DFT results

otherwise H-covered Si(001)-2×1 with rebonded SB steps, reaction Cl* + H* → HCl(g) (recombinative desorption) at the two atoms of the upper terrace's last dimer (Si-Cl and Si-H), 4.73 nm² cell
functional: r2SCAN+rVV10
remark: a bare dimer is flat rather than buckled in some state
zero-point correction to the activation barrier: -0.06 eV
zero-point correction to the reaction energy (to the separated products): -0.08 eV

alpha-cristobalite SiO$_{2}$ (101) surface, single silanol coverage 4.9 /nm², reaction O-AlCl2* + H2O → O-AlCl(OH)* + HCl (co-reactant's ligand exchange; following O-H* + AlCl3 → O-AlCl2* + HCl; the grafted Al is bonded to one O and one OH of the surface), cell cross-section 1.63 nm² parallel to the surface
functional: r2SCAN+rVV10
zero-point correction to the activation barrier (from the adsorbed state): 0.00 eV
zero-point correction to the transition-state energy (relative to the separated reactants): 0.07 eV
zero-point correction to the adsorption energy before reaction: 0.06 eV
zero-point correction to the reaction energy (from the separated reactants to the separated products): -0.06 eV